Simulation summary

r2SCAN gives a Bᵢ center in 4H-SiC (4H host, defect charge +1) a d(B–C) for the 3 closest C atoms of 1.74 Å, a spring constant along the B–C axis for each of the 3 nearest C atoms of 4.1 eV/Å², a d(B–Si) for the 3 closest Si atoms of 2.21 Å, a spring constant along the B–Si axis for each of the 3 nearest Si atoms of 5.8 eV/Å², a 4th to 6th shortest B–Si interatomic distance of 2.26 Å and a bond-stretching force constant k between B and its 4th through 6th closest Si atoms of 2.3 eV/Å².